DFT results

- fcc Au(111)/antiperovskite Sr₃BiN(110): r2SCAN+rVV10 (remark: this method failed a lab check: work of separation) work of separation per unit area 1.25 J/m²